With PBEsol, we obtain for tetragonal C2 Ca1 Fe2 (I4/mmm) a DOS near EF (about ±0.2 eV) of 0.547 states/eV per atom. With PET-OMat-S (machine-learned potential), we obtain for monoclinic Be1 Se2 Zn1 (Cm) (+1.6% uniaxial strain along [010], other dimensions held) an energy difference ΔE with respect to the unstrained lattice of 1.790 meV atom⁻¹ and a uniaxial stress σ (positive in tension) of 1.762 GPa.